r2SCAN meta-GGA predicts that N2ScZr in P6_3/mmc, hexagonal (spin-orbit: if heavy) has an electrical resistivity of a square nanowire 8 nm wide at room temperature (r2SCAN, with any SOC correction) of 38.8 micro-ohm cm.
r2SCAN meta-GGA gives Li2PdSi in F-43m (spin-orbit: if heavy) an electrical resistivity of a square nanowire 8 nm wide at room temperature (r2SCAN, with any SOC correction) of 19.2 micro-ohm cm.
r2SCAN meta-GGA predicts that CaCu2H6Na in P4/mmm, tetragonal has an electrical resistivity of a square nanowire 8 nm wide at room temperature (r2SCAN, with any SOC correction) of 21.0 micro-ohm cm, a Drude relaxation time at room temperature (r2SCAN, with any spin-orbit correction) of 21.5 fs, a r2SCAN Ziman electron-phonon resistivity at 77 K, SOC-corrected where applicable of 0.47 micro-ohm cm, a Drude plasma frequency from r2SCAN, SOC-corrected where applicable of 4.84 eV, a temperature coefficient of the phonon-limited resistivity at room temperature of 0.729 % per K and a ρ_max/ρ_min over directions (r2SCAN, SOC-corrected where applicable) of 1.13.
r2SCAN meta-GGA predicts that B4CoCrV3 in Cm, monoclinic (spin-orbit: if heavy) has an electrical resistivity of a square nanowire 8 nm wide at room temperature (r2SCAN, with any SOC correction) of 39.9 micro-ohm cm.
r2SCAN meta-GGA predicts that Al3Co3Si4 in Im-3m, cubic has an electrical resistivity of a square nanowire 8 nm wide at room temperature (r2SCAN, with any SOC correction) of 56.6 micro-ohm cm, a Drude relaxation time at room temperature (r2SCAN, with any spin-orbit correction) of 13.8 fs, a r2SCAN Ziman electron-phonon resistivity at 77 K, SOC-corrected where applicable of 3.44 micro-ohm cm, a Drude plasma frequency from r2SCAN, SOC-corrected where applicable of 3.41 eV, a temperature coefficient of the phonon-limited resistivity at room temperature of 0.397 % per K and a ρ_max/ρ_min over directions (r2SCAN, SOC-corrected where applicable) of 1.00.
r2SCAN meta-GGA predicts that C2MoTi in P6_3/mmc, hexagonal (spin-orbit: if heavy) has an electrical resistivity of a square nanowire 8 nm wide at room temperature (r2SCAN, with any SOC correction) of 81.7 micro-ohm cm.
r2SCAN meta-GGA gives CdPd4Si3 in Pmn2_1, orthorhombic (spin-orbit: if heavy) an electrical resistivity of a square nanowire 8 nm wide at room temperature (r2SCAN, with any SOC correction) of 49.6 micro-ohm cm.
r2SCAN meta-GGA gives CoBe8Ga in R3m (spin-orbit: if heavy) an electrical resistivity of a square nanowire 8 nm wide at room temperature (r2SCAN, with any SOC correction) of 39.6 micro-ohm cm.